{"formula": "hydroxylated anatase TiO2(001), with 4.7 terminal OH per nm²", "case": "reaction O-H* + AlMe2(OiPr) → O-AlMe(OiPr)* + CH4 (first ligand exchange), 1.28 nm² cell", "xc": "RPBE//r²SCAN+rVV10", "remark": "not checked against measurements", "adsorption energy before reaction (negative if bound) [eV]": 0.01, "reaction energy with both reactants and products at infinite separation [eV]": -1.21, "best-site reaction energy including product desorption, from separated reactants to separated products (best of the sites found) [eV]": -2.43, "product-complex energy relative to the separated reactants (products adsorbed, not yet desorbed) [eV]": -1.12, "ΔE_des of the gaseous product [eV]": -0.09}
{"formula": "the reaction SiF* → F* + Si* on Rh(100)", "xc": "r²SCAN+rVV10//rev-vdW-DF2", "remark": "the same calculation in rev-vdW-DF2 missed its lab check", "E_TS − E_IS, with the adsorbed reactant as initial state [eV]": 2.25}
{"formula": "an extra H atom in amorphous Ti42C17N41", "case": "in one cell, at the highest saddle of the easiest endless path, with nearby atoms N 1.30, Ti 1.83, Ti 2.10 Å away", "xc": "r2SCAN meta-GGA", "remark": "a learned potential made the glass", "QTAIM charge on H [e]": -0.06, "approximate V̄_H per atom [Å³]": 1.5, "maximum host-atom displacement d_max (found for titanium) [Å]": 0.18}
{"formula": "hydroxyl-terminated beta-Ga₂O₃ (010) surface carrying 5.8 OH/nm² at terminal sites and 5.8 OH/nm² at bridging sites", "case": "N atom (in C6H18N3Ti; bonded to 2 C and Ti; one of 2 alike) of the adsorbed product of the step O-H* + Ti(NMe2)4 → O-Ti(NMe2)3* + HNMe2, areal coverage of 0.73 per square nanometer", "xc": "r²SCAN ΔSCF on r²SCAN+rVV10 geometries", "remark": "not checked against measurements; the product may have lower forms", "N 1s CLS vs. N bonded to 2 C and Ti in gaseous tetrakis(dimethylamido)titanium(IV) [eV]": -0.16, "initial-state part of the N 1s shift (relative to N bonded to 2 C and Ti in gaseous Ti(NMe2)4) [eV]": 0.80, "final-state (screening) part of the N 1s shift (relative to N bonded to 2 C and Ti in gaseous Ti(NMe2)4) [eV]": -0.96}
{"formula": "tetragonal strontium titanate", "case": "titanium-site mercury, spin-polarized, total moment 0 μB at charge state 0 and 1 μB at charge state -1, not the lowest-energy structure but a metastable one at charge state 0", "xc": "HSE06 hybrid DFT", "remark": "one charge is never the lowest (negative U); depends on the cell's size; may include a distortion of the host itself", "ΔQ (0/-1) [amu^½ Å]": 2.33, "maximum atomic displacement between charge states 0 and -1 [Å]": 0.17}
{"formula": "GaP (F-43m) with Si replacing 1.56% of the Ga atoms (3.9×10²⁰ cm⁻³)", "case": "periodically repeated neutral dopants, lattice constants fixed at the undoped r2SCAN values, no SOC", "xc": "TASK on r²SCAN geometries", "remark": "not checked against measurements", "Fermi energy measured from the bottom of the conduction band for rigid filling of the undoped host bands with as many electrons [eV]": 0.146, "density of states at the Fermi energy for a rigid-band model of the pristine host with equal electron density [per eV per cm³]": 4.2e+21}
{"formula": "α-quartz SiO2", "sg": "P3221", "case": "Al on Si's site next to interstitial F, net spin 1 μB at charge -1 and 0 μB at charge -2", "xc": "r²SCAN + one-dimensional multiphonon theory with HSE06 coupling", "remark": "it has rearranged away from the named sites; the pair isn't bound at some charges; the repulsion is overstated; such values missed their lab check badly, and real capture can be far faster", "σ_n (direct multiphonon, 300 K, q = -1) [cm²]": 1.5e-24}
{"formula": "bare Ni(111)", "case": "ordered monolayer of the amine C10H6F17N (R-NH2 → RNH2*, R = 1H,1H,2H,2H-perfluorodecyl), 2.4 molecules per nm², 1 per cell", "xc": "rev-vdW-DF2", "number of gauche torsions along the tails, N_g [per cell]": 0, "avg. no. of bonds to substrate [per molecule]": 1, "N(molecule)–Ni(surface) bond length [Å]": 2.02}